We ran HSE06 on r²SCAN geometries on an O atom (neighbours Ga at 1.85 Å (which has 4 O), Zn at 2.00 Å (4 O), Zn at 2.08 Å (5 O), Zn at 2.28 Å (5 O); H at 2.00 Å; 2.0 Å from the defect) at interstitial H (charge 0; as H on metal; nearest metals Zn at 1.8 Å, Ga at 2.3 Å, Zn at 2.4 Å, Ga at 2.5 Å and Ga at 3.3 Å) in amorphous InGaZnO$_4$ generated with a cooling rate of 270 K/ps (remark: a learned potential made the glass; the structure isn't a minimum in HSE06; this form is never the stable one in HSE06) and found that its oxygen-17 isotropic hyperfine coupling (HFC) is -67.0 MHz, its principal ¹⁷O hyperfine coupling constant of smallest magnitude is -46.0 MHz, its ¹⁷O hyperfine principal value (intermediate in magnitude) is -46.0 MHz and its principal value of A(¹⁷O) with the largest magnitude is -110 MHz.